[PBEsol ΔSCF on r2SCAN+rVV10 geometries] pristine Pd(111), O atom (in C5MoO5; bonded to C; O-C 1.14 Å) of reacted Mo(CO)6 (split into C5MoO5 (on Pd) and CO (on Pd)), coverage 0.95 per nm² (remark: its lab check passed, but had no case like this; other products may be lower; a charge-transfer final state, so the main line may lie higher): EB(O 1s) (EF = 0, calibrated to one experimental line) = 532.21 eV
[HSE06 ΔSCF on r2SCAN+rVV10 geometries] (111)-oriented bixbyite In2O3 with a bare surface, surface O atom (bonded to 3 In, and to Ta of the adsorbate; 0.5 Å below the adsorbate-free surface's top heavy atom) beside reacted TaCl5 (split into Cl4Ta (on In and O) and Cl (on In)), coverage 0.56 per nm² (remark: its lab check passed, but had no case like this; other products may be lower): O 1s binding energy (referenced to the vacuum level of the adsorbate-free surface, calibrated to one measured line) = 535.76 eV, ΔBE(O 1s) vs. the substrate peak = 0.86 eV
[r2SCAN ΔSCF on r2SCAN+rVV10 geometries] α-cristobalite SiO2(101) surface with 4.9 single silanol groups per nm², O atom (in C5HCuF6O2; bonded to C and Cu; one of 2 alike) of the adsorbed product of the step O-H* + Cu(hfac)2 → O-Cu(hfac)* + Hhfac, coverage 0.61 per nm² (remark: its lab check passed, but had no case like this; the product may have lower forms): O 1s binding energy (referenced to the vacuum level of the adsorbate-free surface, calibrated to one measured line) = 538.75 eV, ΔBE(O 1s) vs. the substrate peak = 0.77 eV, ΔBE_initial(O 1s) vs. substrate peak = 1.68 eV, relaxation contribution to the O 1s chemical shift with respect to the substrate peak = -0.91 eV
[r2SCAN ΔSCF on r2SCAN+rVV10 geometries] hydroxylated monoclinic HfO2(-111), with 2.3 terminal OH and 2.3 bridging OH per nm², surface O atom (bonded to 3 Hf, and to Ge of the adsorbate; 1.4 Å below the adsorbate-free surface's top heavy atom) beside reacted GeCl4 (split into Cl3Ge (on Hf and O) and Cl (on Hf)), coverage 0.76 per nm² (remark: its lab check passed, but had no case like this; other products may be lower): O 1s binding energy (referenced to the vacuum level of the adsorbate-free surface, calibrated to one measured line) = 535.73 eV, ΔBE(O 1s) vs. the substrate peak = 0.52 eV, ΔBE_initial(O 1s) vs. substrate peak = 0.52 eV, relaxation contribution to the O 1s chemical shift with respect to the substrate peak = 0.00 eV
[PBEsol ΔSCF on r2SCAN+rVV10 geometries] (0001) face of wurtzite-structure ZnO after hydroxylation, carrying 5.6 OH bridges per nm², surface O atom (bonded to Zn, and to Si of the adsorbate; accepting an H bond from O; 0.7 Å above the adsorbate-free surface's top heavy atom) beside reacted SiHMe3 (split into C3H9Si (on O) and H (on Zn)), coverage 0.92 per nm² (remark: its lab check passed, but had no case like this; the slab has an unscreened polarization field; the slab's own field lowers the top's lines by roughly 0.2 eV against the substrate's; other products may be lower): O 1s binding energy (referenced to the vacuum level of the adsorbate-free surface, calibrated to one measured line) = 533.44 eV, ΔBE(O 1s) vs. the substrate peak = -0.09 eV
[HSE06 ΔSCF on r2SCAN+rVV10 geometries] AlN(10-10), with one OH on each top Al and one H on each top N, surface O atom (bonded to 2 H and Al; donating an H bond to Br, donating an H bond to O; 0.1 Å above the adsorbate-free surface's top heavy atom) beside reacted HBr (split into Br (with no bond to the surface) and H (on O)), coverage 1.08 per nm² (remark: its lab check passed, but had no case like this; the surface is metastable, as it has a lower form; other products may be lower): O 1s binding energy (referenced to the vacuum level of the adsorbate-free surface, calibrated to one measured line) = 538.43 eV
[r2SCAN ΔSCF] sandwich of non-crystalline Ta2O5 between TiN(001) slabs (oxygen content raised by 5.2 atoms per nm²), O atom (bonded to 1 Al at 1.79 Å and 1 Ta at 1.87 Å with an angle of 144°; bonded to the added Al; 2.0 Å into the amorphous Ta2O5 from the electrode's outer plane) at Al on Ti's site (0.3 Å outside the electrode's outer plane) in a stack (remark: atoms' shifts narrowly missed their lab check; one small model of the interface; the oxide's binding energies are probably too high): O 1s core-electron binding energy (CEBE) from the Fermi level, with one-line calibration to experiment = 529.82 eV
[PBEsol ΔSCF on r2SCAN+rVV10 geometries] bare anatase TiO2(101), surface O atom (bonded to O and 2 Ti; 1.8 Å below the adsorbate-free surface's top heavy atom; one of 2 alike) beside reacted XeF2 (split into Xe (with no bond to the surface) and 2 × F (on Ti)), coverage 0.86 per nm² (remark: its lab check passed, but had no case like this; other products may be lower; less sure, as electrons probably drifted into a level that the hole pulls down): O 1s binding energy (referenced to the vacuum level of the adsorbate-free surface, calibrated to one measured line) = 538.01 eV, ΔBE(O 1s) vs. the substrate peak = 2.34 eV
[LAK ΔSCF on r2SCAN geometries] TiN(001)/m-ZrO2(010)/TiN(001) stack with 5.5 extra O atoms per nm², O atom (bonded to 2 Zr at 1.99 to 2.18 Å and 1 La at 2.19 Å; bonded to the added La; 2.6 Å into the monoclinic ZrO2(010) from the electrode's outer plane) at La on Ti's site (0.6 Å outside the electrode's outer plane) in a stack (remark: atoms' shifts narrowly missed their lab check; one small model of the interface; the oxide's binding energies are probably too high): O 1s core-electron binding energy (CEBE) from the Fermi level, with one-line calibration to experiment = 529.80 eV
[r2SCAN ΔSCF on r2SCAN+rVV10 geometries] β-Si3N4(10-10) (4.5 NH2/nm², 4.5 NH/nm²), O atom (in C5H7O2, which has no bond to the surface; bonded to C; accepting 3 H bonds from N; one of 2 alike) of reacted acetylacetone (enol) (split into C5H7O2 (with no bond to the surface) and H (on N)), coverage 0.76 per nm² (remark: its lab check passed, but had no case like this; other products may be lower): O 1s binding energy (referenced to the vacuum level of the adsorbate-free surface, calibrated to one measured line) = 534.88 eV
[r2SCAN ΔSCF on r2SCAN+rVV10 geometries] hydroxylated β-Ga2O3(010) surface with 5.8 terminal and 5.8 bridging OH groups per nm², surface O atom (bonded to H and Ga, and to Al of the adsorbate; 0.1 Å below the adsorbate-free surface's top heavy atom; one of 2 alike) beside the adsorbed product of the step O-H* + AlCl3 → O-AlCl2* + HCl, coverage 0.73 per nm² (remark: its lab check passed, but had no case like this; the product may have lower forms): O 1s binding energy (referenced to the vacuum level of the adsorbate-free surface, calibrated to one measured line) = 537.62 eV, ΔBE(O 1s) vs. the substrate peak = 1.88 eV, ΔBE_initial(O 1s) vs. substrate peak = 0.70 eV, relaxation contribution to the O 1s chemical shift with respect to the substrate peak = 1.18 eV
[r2SCAN ΔSCF on r2SCAN+rVV10 geometries] pristine Cu(100), O atom (bonded to 2 O) of intact adsorbed O3, coverage 0.99 per nm² (remark: at best metastable, as a reacted form is lower): EB(O 1s) (EF = 0, calibrated to one experimental line) = 532.26 eV